At the r²SCAN level, Ca2Al2Sn2O9 (Pbcn, No. 60) shows an electron mass parallel to the a-axis of 0.39 m_0, an electron effective mass along the b axis of 0.39 m_0 and an electron effective mass along the c axis of 0.45 m_0.
At the r²SCAN level, lithium cyanamide (I4/mmm, No. 139) shows an electron effective mass in the ab plane of 0.55 m_0 and an electron effective mass along the c axis of 2.7 m_0.